First-principles data

Formula, Case, Functional, Remark, Result
AlGaAs2 (001) contacted by pentavanadium trisilicide, -, r²SCAN, -, specific interfacial energy 1.49 J m⁻²
amorphous Si0.9La0.1O1.19N0.51 on GaN, -, r²SCAN with hybrid band edges, a learned potential made the glass, hole barrier height 0.035 eV
I41/amd HfSiO4(100) on P63/mmc MoSe2(0001), -, r²SCAN+rVV10, -, W_sep 0.39 J m⁻²; shortest nearest-neighbour distance across the interface 3.03 Å; interfacial dipole 0.20 eV
zinc oxide (10-10) contacted by zirconium carbide, -, r²SCAN, -, specific interfacial energy -0.59 J m⁻²
tetragonal zinc germanium arsenide (110) deposited on cubic aluminum phosphide (110), -, r²SCAN+rVV10, not checked against measurements, VBO (ZnGeAs2 relative to AlP) 1.11 eV; CBO (ZnGeAs2 relative to AlP) -0.18 eV
InGaAs2 (110) contacted by zirconium trialuminide, -, r²SCAN, -, specific interfacial energy 0.90 J m⁻²
Tb on 4H-SiC(0001), -, r²SCAN, -, specific interfacial energy 0.93 J m⁻²
hexagonal molybdenum disulfide (0001) deposited on trigonal Rb2PtC2 (10-10), -, r²SCAN+rVV10 with HSE06 band edges, -, VBO (MoS2 relative to Rb2PtC2) -1.05 eV; CBO (MoS2 relative to Rb2PtC2) -1.10 eV
C2/m NbSb2(20-1) on P4/nmm SrHCl(001), -, r²SCAN+rVV10 with HSE06 band edges, this method failed a lab check: a barrier's change between two metals on one substrate, electron injection barrier 2.93 eV; hole injection barrier 2.11 eV
monoclinic AlGa3N4 (010) [wurtzite (11-20)] on cubic aluminum arsenide (110), -, r²SCAN+rVV10, -, W_sep 1.35 J m⁻²; shortest nearest-neighbour distance across the interface 1.86 Å; interfacial dipole -0.21 eV
"silicon (110) contacted by α-FeSi2, with segregated Te", -, r²SCAN with HSE06 band edges, this method failed its lab check, electron injection barrier 0.11 eV; hole injection barrier 1.01 eV
ZnSe0.6875Te0.3125/Zn0.625Cd0.375S on GaAs(001), -, HSE06 + SOC, -, CBO (Zn0.625Cd0.375S relative to ZnSe0.6875Te0.3125) -0.356 eV; VBO (ZnSe0.6875Te0.3125 relative to Zn0.625Cd0.375S) 1.151 eV; theoretical band gap Eg of ZnSe0.6875Te0.3125 1.835 eV; theoretical band gap Eg of Zn0.625Cd0.375S 2.629 eV
cubic tantalum carbide (100) on orthorhombic silver metasilicate (001), -, r²SCAN+rVV10, -, shortest nearest-neighbour distance across the interface 1.97 Å; interfacial dipole -0.35 eV
4H-SiC (0001) contacted by tungsten disilicide, -, r²SCAN, -, specific interfacial energy 2.44 J m⁻²
"zirconia with a largely disordered Zr3Cr metal gate, interfacial oxygen 4.5 nm⁻²", -, r²SCAN, a learned potential made the glass; this method failed its lab check, EWF 3.532 eV
Pt in place of Ti at the interface of Ti5Si3(10-11) on Si(001), 1.69×10¹⁴ per cm², r²SCAN, another sort of site lies lower; a nearly equal site gives another shift; the contact is strongly strained; an idealized interface; this method failed its lab check, "ΔE vs. main interface site (Si site, Si interior) 1.65 eV; energy difference ΔE (substitutional site in the 2nd Si atomic plane minus main interfacial site) -0.55 eV; energy on the substitutional site in the first atomic layer of Si relative to the main interface site -0.71 eV; relative energy when substituting for Ti in the first Ti5Si3 atomic layer (main interface site = 0) 0.00 eV; E_rel (replacing Ti, Ti5Si3 atomic layer 3, ref. main interface site) 0.13 eV; relative energy for Ti-site substitution in the fourth Ti5Si3 atomic layer (main interface site = 0) 0.14 eV"
In on InAlP2(001), -, r²SCAN with HSE06 band edges, this method failed a lab check: a barrier's change between two contacts on one III–V crystal; this method failed a lab check: a barrier's change between two nitrides or other such compounds on Si or Ge, electron injection barrier 1.23 eV; hole injection barrier 1.00 eV
rhombohedral Ba2NF (0001) on tetragonal Ca4As2O (101), -, r²SCAN+rVV10, -, W_sep 1.04 J m⁻²; shortest nearest-neighbour distance across the interface 2.17 Å; interfacial dipole -0.14 eV
cubic beryllium sulfide (110) on tetragonal germanium dioxide (100), -, r²SCAN+rVV10, -, W_sep 0.19 J m⁻²; shortest nearest-neighbour distance across the interface 3.12 Å; interfacial dipole -0.05 eV
"ReSi on Si(111), with segregated Pt", -, r²SCAN, -, specific interfacial energy 0.29 J m⁻²
B2Hf2O7/indium arsenide stack, -, dielectric-dependent PBE0, a learned potential made the glass; this method failed its lab check, theoretical insulator band gap 7.323 eV
cubic silicon (100) on tetragonal rubidium azide (001), -, r²SCAN+rVV10, -, W_sep 0.74 J m⁻²; shortest nearest-neighbour distance across the interface 1.76 Å; interfacial dipole 0.66 eV
tetragonal magnesium germanium arsenide (110) deposited on cubic aluminum arsenide (110), -, HSE, not checked against measurements, VBO (MgGeAs2 relative to AlAs) 0.22 eV; CBO (MgGeAs2 relative to AlAs) -0.23 eV
tetragonal yttrium disilicide (001) on cubic rubidium chloride (100), -, r²SCAN+rVV10, -, shortest nearest-neighbour distance across the interface 2.65 Å; interfacial dipole 1.35 eV
film of hexagonal tungsten mononitride (10-12) on tetragonal silver indium sulfide (110), -, r²SCAN+rVV10 with HSE06 band edges, this method failed a lab check: a barrier's change between two metals on one substrate, electron injection barrier -0.24 eV; hole injection barrier 1.69 eV
Pt(110)/β-Ga2O3(100) interface with Sn on the Ga site, impurity sheet density 0.94×10¹⁴ cm⁻², r²SCAN, the reference site may not be converged; an idealized interface; this method failed its lab check on Si and Ge, E_seg from bulk β-Ga2O3 -1.34 eV
cubic triiron aluminide (110) on orthorhombic gadolinium scandate (001), -, r²SCAN+rVV10, -, shortest nearest-neighbour distance across the interface 1.92 Å; interfacial dipole 1.76 eV
monoclinic tantalum pentoxide (100) on cubic palladium (111), -, r²SCAN+rVV10, this method missed its lab check, zero-frequency relative permittivity of the film in the normal direction 28.1
nickel (111) coating on magnesium carbonate (10−14), -, r²SCAN+rVV10 with HSE06 band edges, -, electron injection barrier 2.79 eV
beryllium (0001) coating on β-gallia-type gallium oxide (010), -, r²SCAN+rVV10, -, interface spacing 1.59 Å
cadmium selenide (000-1) contacted by gadolinium monosilicide, -, r²SCAN, -, specific interfacial energy -0.86 J m⁻²
"β-(AlxGa1−x)2O3 (x = 0.125)/β-(AlxGa1−x)2O3 (x = 0.625) heterojunction, coherently strained to (001)-oriented β-Al0.5Ga1.5O3", -, a dielectric-dependent hybrid + SOC, this method failed a lab check: barrier for holes, VBO (β-Al0.25Ga1.75O3 relative to β-Al1.25Ga0.75O3) 0.186 eV